{"compound": "gaseous NO3⁻", "system": "singlet, anion of: the neutral radical of the nitrato ligand", "method": "ωB97X-D3(BJ)", "q_Hirshfeld per O atom [e]": -0.39, "Hirshfeld atomic charge of N [e]": 0.16}